{"formula": "Cu2CdSnSSe3", "sg": "#8", "xc": "MACE-MPA-0 (machine-learned potential)", "ΔHf [eV atom⁻¹]": -0.39}
{"formula": "Zr3Ti3Ge2Si", "sg": "#189", "xc": "r²SCAN+SOC", "ΔHf [eV atom⁻¹]": -0.86}
{"formula": "Ti5MoAu2", "sg": "P-4m2", "xc": "HSE06", "ΔHf [eV atom⁻¹]": -0.30}
{"formula": "ScInN2", "sg": "#129", "xc": "PET-OMat-S (machine-learned potential)", "ΔHf [eV atom⁻¹]": -0.82}
{"formula": "KGaSi", "sg": "#194", "xc": "r2SCAN", "ΔHf [eV atom⁻¹]": -0.19}
{"formula": "BiTeO", "sg": "#139", "xc": "SevenNet-0 (machine-learned potential)", "remark": "doubtful: it relaxed to a cell whose proportions differ from the given one's by over 8%", "ΔHf [eV atom⁻¹]": -0.78}
{"formula": "NbNiGe", "sg": "#216", "xc": "r2SCAN", "ΔHf [eV atom⁻¹]": -0.33}
{"formula": "LaGaF6", "sg": "R-3", "xc": "AM05", "ΔHf [eV atom⁻¹]": -3.49}
{"formula": "InGa3As2Sb2", "sg": "#160", "xc": "HSE06", "ΔHf [eV atom⁻¹]": -0.31}
{"formula": "CuAlSeS", "sg": "#8", "xc": "PBEsol", "ΔHf [eV atom⁻¹]": -0.59}
{"formula": "TiVMoPt", "sg": "#216", "xc": "optB88-vdW", "ΔHf [eV atom⁻¹]": -0.45}
{"formula": "Ti3Ge2Si4", "sg": "C222", "xc": "SevenNet-l3i5 (machine-learned potential)", "ΔHf [eV atom⁻¹]": -0.53}
{"formula": "BeCu2SiSe4", "sg": "#121", "xc": "r2SCAN", "ΔHf [eV atom⁻¹]": -0.48}
{"formula": "Ba3Mg2Cu2P4", "sg": "#164", "xc": "LDA", "ΔHf [eV atom⁻¹]": -0.87}
{"formula": "Tl2AlH5", "sg": "#123", "xc": "PBEsol", "ΔHf [eV atom⁻¹]": 0.17}
{"formula": "Co2AlSi2", "sg": "P-3m1", "xc": "r2SCAN", "ΔHf [eV atom⁻¹]": -0.47}
{"formula": "Y4Zr2CN5", "sg": "#12", "xc": "BEEF-vdW", "ΔHf [eV atom⁻¹]": -1.50}
{"formula": "Cd3SSe2", "sg": "#156", "xc": "r2SCAN", "ΔHf [eV atom⁻¹]": -0.78}
{"formula": "α-tungstic oxide", "sg": "#129", "xc": "HSE06", "ΔHf [eV atom⁻¹]": -2.12, "measured": "WO3 (P21/c): formation enthalpy -195.2 kcal/mol"}
{"formula": "Sr2SnPbSi", "sg": "#6", "xc": "RPA@r²SCAN", "ΔHf [eV atom⁻¹]": -0.40}
{"formula": "Cd3Ag3Al2", "sg": "#189", "xc": "LAK", "remark": "doubtful: it includes the strain energy of another functional's geometry", "ΔHf [eV atom⁻¹]": 0.17}
{"formula": "Ti2N2S", "sg": "#139", "xc": "PET-OMAD-S (machine-learned potential)", "ΔHf [eV atom⁻¹]": -1.43}
{"formula": "AuBiOTe", "sg": "#67", "xc": "OFR2", "ΔHf [eV atom⁻¹]": -0.57}
{"formula": "WMoSiGe3", "sg": "#38", "xc": "LAK", "ΔHf [eV atom⁻¹]": 0.02}